Computed values

When BiV$_{3}$O$_{9}$ (C222$_{1}$) is calculated with r²SCAN + SOC, the magnitude of the valence-band spin splitting is 7 meV, the valence-band linear Rashba/Dresselhaus spin-splitting coefficient is 0.06 eV Å, the CB spin splitting is 8 meV and the conduction-band spin-splitting constant α is 0.12 eV Å.
We ran r²SCAN+U+rVV10 on Sn$_{2}$VBr$_{6}$ (P2$_{1}$/c) and found that its EFG tensor eigenvalue V$_{zz}$ for Sn is -8.74 ×10²¹ V/m², its Sn-site field-gradient asymmetry parameter is 0.66, its EFG tensor eigenvalue V$_{zz}$ for V is 0.76 ×10²¹ V/m², its V-site field-gradient asymmetry parameter is 0.67, its magnitude of e²qQ/h at the V site is 0.959 MHz and its position of the highest-frequency peak in the vanadium NQR spectrum is 0.196 MHz.
When BaAu5Ga2 (Pnma) is calculated with DFT (r2SCAN), the formation enthalpy is -0.51 eV atom⁻¹.
We ran DFT (r2SCAN) on Fe₄CeB₄ (P4₂/n) and found that its mean Bader effective charge Q$_{B}$ of Ce is 1.56 e, its mean Bader effective charge Q$_{B}$ of Fe is 0.23 e and its mean Bader effective charge Q$_{B}$ of B is -0.62 e.
When BaAu5Sn2 (Immm) is calculated with DFT (r2SCAN), the Fermi-level DOS projected onto Ba 5d orbitals (per eV per Ba atom) is 0.39, the Fermi-level DOS projected onto Au 5d orbitals (per eV per Au atom) is 0.086, the Fermi-level DOS projected onto Sn 5s orbitals (per eV per Sn atom) is 0.079 and the Fermi-level DOS projected onto Sn 5p orbitals (per eV per Sn atom) is 0.59.
When C14H10Ag2N2O9 (C2/c) is calculated with r²SCAN + SOC, the magnitude of the valence-band spin splitting is 0.00 meV, the valence-band linear Rashba/Dresselhaus spin-splitting coefficient is 0.00 eV Å, the CB spin splitting is 0.00 meV and the conduction-band spin-splitting constant α is 0.00 eV Å.
When Ca$_{2}$PdSi (Amm2) is calculated with DFT (r2SCAN), the nearest-neighbour Pd–Si distance is 2.38 Å, the nearest-neighbour Ca–Si distance is 2.99 Å and the nearest-neighbour Ca–Pd distance is 3.01 Å.
When Ba$_{3}$In$_{4}$Sn$_{2}$ (C2/m) is calculated with DFT (r2SCAN), the DOS at E$_{F}$ is 0.34 per eV per atom.
We ran hybrid DFT (HSE06) on GdTbAg2Te4 (Cmm2) (remark: 4f levels left out) and found that its computed energy band gap is 1.44 eV.
When C$_{15}$H$_{15}$N$_{3}$S (P$\bar{1}$) is calculated with r²SCAN+rVV10 shifted to the HSE06 gap, the threshold energy for direct absorption of 1 per micrometer is 3.53 eV, the computed absorption edge offset above E$_{g}$ is 0.17 eV, the threshold energy for direct absorption of 10 per micrometer is 3.66 eV, the direct optical absorption coefficient α at λ = 589 nm is 0.00 per μm and the ideal solar cell efficiency for a 0.5 μm thick absorber with direct absorption only is 1.1 %.
We ran DFT (r2SCAN) on FrTcF6 (R-3m) and found that its N$_{V}$ (300 K) is 1.1e+21 per cm³, its separation of the two highest valence bands in the VBM spin channel is 0.00 eV and its depth of the opposite-spin valence-band top below the VBM is 2.64 eV.
When SrPd$_{2}$Al$_{8}$ (C2/m) is calculated with DFT (r2SCAN), the mean Bader basin volume V$_{Bader}$ of Sr is 18.4 Å3, the mean Bader basin volume V$_{Bader}$ of Pd is 32.5 Å3 and the mean Bader basin volume V$_{Bader}$ of Al is 14.5 Å3.